Calculated properties

With r2SCAN+rVV10, we obtain for ZrS3 [P21/m] (at 600 K) a v_median of heat carriers along the axis of smallest κ of 1.8 km/s and a median τ of heat-carrying phonons along the direction of lowest κ of 28 ps.
With HSE06 + spin-orbit coupling, we obtain for CB electrons in InS [P63/mmc] a thermopower S with 1e+18 carriers/cm³ at 900 K of -437 μV/K, a thermopower S with 1e+19 carriers/cm³ at 900 K of -248 μV/K and a thermopower S with 1e+20 carriers/cm³ at 900 K of -122 μV/K.
Calculations on Zn4Se3S [R3m] with r2SCAN yield an average linear thermal expansivity at T = 300 K of 7.8 ×10⁻⁶ K⁻¹, a mean CLTE, 300 K to 1000 K of 8.3 ×10⁻⁶ K⁻¹, a coefficient of thermal expansion at 300 K in the full quasiharmonic approximation of 8.0 ×10⁻⁶ K⁻¹, a Gruneisen constant at 300 K of 0.88, a thermal pressure coefficient at 300 K of 1.6 MPa/K and a relative volume increase due to zero-point motion of 0.44 % of volume.
With r2SCAN+rVV10, we obtain for Ba2CaAl2As4 [C2/m] (at 600 K) a median mean free path of heat carriers of 11 nm, a median v_g (heat carriers) of 2.1 km/s and a median lifetime of the phonons responsible for heat conduction of 5.3 ps.
Calculations on Rb3Ta(O2)4 [I-42m] with r2SCAN yield a Froehlich coupling parameter of the electron polaron of 7.53, an α_h of 15.8 and an average LO phonon energy of 24 meV.
Calculations on Mg2ZnTeO6 [R3] with r2SCAN yield a 1D u_rms(Mg) at 0 K of 0.049 Å, a 1D u_rms(Zn) at 0 K of 0.043 Å, a 1D u_rms(Te) at 0 K of 0.028 Å and a 1D u_rms(O) at 0 K of 0.053 Å.
With HSE06 + spin-orbit coupling, we obtain for CB electrons in Y2SeS2 [Immm] a (PF/τ)_max (300 K, abs(S) ≥ 100 μV/K) of 4.1 ×10¹⁰ W/(m K² s) and a (PF/τ)_max (600 K, abs(S) ≥ 100 μV/K) of 15 ×10¹⁰ W/(m K² s).
With r2SCAN + spin-orbit coupling, we obtain for positive charge carriers (holes) in BaLaAgTe2S [Cmcm] a thermopower S with 1e+18 carriers/cm³ at 300 K of 504 μV/K, a thermopower S with 1e+19 carriers/cm³ at 300 K of 313 μV/K, a thermopower S with 1e+20 carriers/cm³ at 300 K of 150 μV/K and a thermopower S with 1e+21 carriers/cm³ at 300 K of 44 μV/K.
With r2SCAN, we obtain for Ga-jadeite (NaGaSi2O6) (at 300 K) an intragranular κ_lat along the a axis (grain size 100 nm) of 3.9 W/mK, a b-axis κ_ph within one 100 nm crystallite of 3.9 W/mK and a phonon thermal conductivity in the c direction inside one 100 nm grain of 7.0 W/mK.
With r2SCAN, we obtain for Mg3MoO6 [R3] a thermal expansion contribution to the band gap temperature coefficient at 300 K of -0.07 meV/K, a zero-point lattice expansion (ZPLE) contribution to the band gap ZPR of -15 meV and a lattice-expansion term of the band-gap renormalisation at 300 K of -28 meV.
With r2SCAN + spin-orbit coupling, we obtain for Cu2O [Fd-3m] (remark: The undoped crystal's own electrons and holes change the coefficient by 10 μV/K or more up to 10¹⁸ per cm³ at 900 K, and the second set's often at heavier doping and lower temperature too. Those values hang on the gap, and on giving electrons and holes the same relaxation time. r2SCAN usually makes a gap too narrow. HSE06 gives these bands a gap of 2.55 eV) a n_i(600 K) of 1.1e+15 cm⁻³ and a n_i(900 K) of 1.1e+17 cm⁻³.
Calculations on AgScW2O8 [C2/c] (at 600 K) with r2SCAN yield a 3rd-order/2nd-order force ratio in percent for thermal displacements with classical statistics of 20, a four-phonon scattering as a percentage of all scattering of heat-carrying phonons of 16 and a coherences' conductivity κ_C as a percentage of total lattice thermal conductivity of 29.
With HSE06 + spin-orbit coupling, we obtain for Y3BiO3 [C2/m] an undoped electrical conductivity over relaxation time along the best-conducting direction at 600 K of 0.091 ×10¹⁸ per Ω m s, an undoped electrical conductivity over relaxation time along the best-conducting direction at 900 K of 1.4 ×10¹⁸ per Ω m s, a σ/τ (no doping, second principal direction, T = 600 K) of 0.0072 ×10¹⁸ per Ω m s, a σ/τ (no doping, second principal direction, T = 900 K) of 0.090 ×10¹⁸ per Ω m s, a relaxation-time-normalized conductivity at 600 K (undoped, third-highest principal value) of 0.0030 ×10¹⁸ per Ω m s and a relaxation-time-normalized conductivity at 900 K (undoped, third-highest principal value) of 0.039 ×10¹⁸ per Ω m s.
Calculations on electrons in LiYbBi [Pnma] with r2SCAN + spin-orbit coupling (remark: The undoped crystal's own electrons and holes change the coefficient by 10 μV/K or more up to 10²⁰ per cm³ at 300 K, up to 10²¹ at 600 K and up to 10²¹ at 900 K, and the second set's often at heavier doping and lower temperature too. Those values hang on the overlap, and on giving electrons and holes the same relaxation time. r2SCAN can close a real gap) yield a thermopower S with 1e+18 carriers/cm³ at 300 K of -71 μV/K, a thermopower S with 1e+19 carriers/cm³ at 300 K of -71 μV/K, a thermopower S with 1e+20 carriers/cm³ at 300 K of -70 μV/K and a thermopower S with 1e+21 carriers/cm³ at 300 K of -47 μV/K.
Calculations on Ca2ZnO3 [Cmc21] with r2SCAN yield a static dielectric constant κ of 9.5.
Calculations on Eu2(CN2)Cl2 [C2/m] with r2SCAN yield a C–N nearest-neighbor distance of 1.23 Å, a Eu–N nearest-neighbor distance of 2.58 Å and a Eu–Cl nearest-neighbor distance of 2.98 Å.
With r2SCAN+rVV10, we obtain for EuBr2 [P4/n] (at 300 K) a κ_ph ∥ a of 0.57 W/mK, a κ_L along b of 0.57 W/mK and a κ_lat (c axis) of 0.50 W/mK.
Calculations on Cs2Te3 [Cmc21] with r2SCAN and r2SCAN+rVV10 yield a largest component of the Pockels tensor of 59.9 pm/V, a largest EO figure of merit n³r of 1649 pm/V and a largest n³r divided by the dielectric constant along the field of 135 pm/V.
With r2SCAN, we obtain for KGd2CuS4 [Cmcm] a calculated bandgap energy of 1.21 eV.
Calculations on AlOCl [Pmmn] (at 300 K) with r2SCAN+rVV10 yield a κ_ph ∥ a of 32 W/mK, a κ_L along b of 26 W/mK and a κ_lat (c axis) of 3.6 W/mK.
With r2SCAN, we obtain for HoIrGe2 [Immm] (at 300 K) a 3rd-order/2nd-order force ratio in percent for thermal displacements with classical statistics of 18, a four-phonon scattering as a percentage of all scattering of heat-carrying phonons of 9 and a coherences' conductivity κ_C as a percentage of total lattice thermal conductivity of 2.
With r2SCAN, we obtain for 2-MnP4 (at 600 K) a median mean free path of heat carriers of 37 nm, a median v_g (heat carriers) of 4.3 km/s and a median lifetime of the phonons responsible for heat conduction of 8.6 ps.
Calculations on SnGeMoO6 [P42nm] with r2SCAN and HSE06 (remark: signs depend on the cell's orientation) yield a d15 of -1.0 pC/N, a d31 of -0.1 pC/N and a d33 of 0.3 pC/N.
With HSE06, we obtain for Al2VF9 [P-3m1] a clamped-ion dielectric permittivity ε(∞) of 1.97, a RI of 1.40, a birefringence of 0.001, an optical reflectivity at photon energies below E_g of 0.028 and an optical polarizability of 8.77 Å³ per formula unit.
With r2SCAN, we obtain for Ag2RuF8 [C2/m] a F_vib including zero-point energy at 50 K of 45 meV/atom, a F_vib including zero-point energy at 100 K of 41 meV/atom, a F_vib including zero-point energy at 200 K of 22 meV/atom, a F_vib including zero-point energy at 298 K of -6 meV/atom, a F_vib including zero-point energy at 600 K of -130 meV/atom and a F_vib including zero-point energy at 1000 K of -353 meV/atom.
Calculations on Pt5ZnAs [P4/mmm] with r2SCAN yield a 1D u_rms(Pt) at 0 K of 0.032 Å, a 1D u_rms(Zn) at 0 K of 0.046 Å and a 1D u_rms(As) at 0 K of 0.038 Å.
With r2SCAN, we obtain for orthorhombic MgSnN2 a P_s of 112 μC/cm², an upper limit of the energy barrier to polarisation reversal of 77.2 meV/atom, an upper bound on the polar well depth of 68.1 meV/atom, an ideal polarisation reversal field (upper limit) of 24.9 MV/cm and an energy difference ΔE (non-polar reference minus polar structure) of 68.1 meV/atom.
With r2SCAN + spin-orbit coupling, we obtain for positive charge carriers (holes) in Ba2Y2O5 [C2/m] a thermopower S with 1e+18 carriers/cm³ at 900 K of 756 μV/K, a thermopower S with 1e+19 carriers/cm³ at 900 K of 558 μV/K, a thermopower S with 1e+20 carriers/cm³ at 900 K of 361 μV/K and a thermopower S with 1e+21 carriers/cm³ at 900 K of 172 μV/K.
Calculations on HfZr2Ni4Bi2Sb2 [I-42m] (at 300 K) with r2SCAN yield a phonon frequency at 50% of cumulative κ_lat (grain size 100 nm) of 58 cm-1 and a phonon frequency at 90% of cumulative κ_lat (grain size 100 nm) of 141 cm-1.
Calculations on Ba2SmOsO6 [Fm-3m] with r2SCAN (remark: 4f levels left out) yield an energy above hull (E_hull) of 0.0 meV/atom, a density of 7.77 g/cc, a net magnetic moment excluding 4f moments of 0.00 μB per formula unit and a formation energy with SOC of -2.710 eV atom⁻¹.
Calculations on LaMnOSe2 [C2/m] (at 300 K) with r2SCAN (remark: metallic, and in good metals electrons carry most of the heat; the lattice part leaves out scattering by electrons, so may be too high) yield a κ_ph ∥ a of 3.3 W/mK, a κ_L along b of 3.9 W/mK and a κ_lat (c axis) of 2.5 W/mK.
With r2SCAN+U, we obtain for CaZnCoF6 [P-31c] (at 300 K) a phonon frequency at 50% of cumulative κ_lat (grain size 100 nm) of 76 cm-1 and a phonon frequency at 90% of cumulative κ_lat (grain size 100 nm) of 205 cm-1.